## CoSi2(111) (bare, Si-Co-Si termination), surface Si atom (bonded to 3 Co and 2 Si, and to N of the adsorbate; level with the adsorbate-free surface's top heavy atom; one of 2 alike) beside intact adsorbed SiH2(NMe2)2, at a coverage of 0.91/nm²
r2SCAN+rVV10 results
remark: partly dissociated, with a bond stretched by over 18%
shortest bond length Si-Co: 2.27 Å
longest bond length Si-Co: 2.30 Å
shortest bond length Si-Si: 2.56 Å
longest bond length Si-Si: 2.59 Å
bond length Si-N (to the adsorbate): 1.86 Å